Co2Sn3 (P63/mmc), (0001) surface, 18.9 Å film / HSE / calculated band gap: 0.00 eV
barium silver gallium germanide BaAg2GaGe (P4/nmm), (100) surface plane, t_film = 9.1 Å / LDA / density of states N(E) averaged over approximately E_F ± 0.2 eV: 0.586 states/eV per atom
TaTi2Fe (Ama2) / r²SCAN / V/N: 15.2 A^3/atom
Fe3CoPt4 intermetallic (P4/mmm) / r²SCAN / heat of formation: -0.29 eV atom⁻¹